When Au₃GaZr₂ (space group Pmm2, #25) is calculated with r2SCAN, the shear elastic modulus is 52.1 GPa, the Young's modulus is 139 GPa, the negative ratio of transverse to axial strain is 0.34, the theoretical density is 12.7 g/cm³, the bulk modulus −V(∂P/∂V) is 139 GPa and the A^U is 0.48.

When H₈LiNO₈P₂ (space group P2₁/c, #14) is calculated with r²SCAN+rVV10, the shear elastic modulus is 16.2 GPa, the Young's modulus is 42.2 GPa, the negative ratio of transverse to axial strain is 0.30, the theoretical density is 2.06 g/cm³, the bulk modulus −V(∂P/∂V) is 35.5 GPa and the A^U is 1.7.